{"formula": "SiMe3(OEt) adsorbed on amorphous SiO2 with 4.1 Si-CH3 per nm²", "case": "undissociated, 0.69 molecules/nm²", "xc": "r2SCAN+rVV10", "remark": "one small patch, and a learned potential made the glass", "closest-contact distance between adsorbate H and surface O atoms not bonded to each other [Å]": 2.45, "largest-magnitude change in C-O bond length on adsorption (signed) [Å]": 0.013}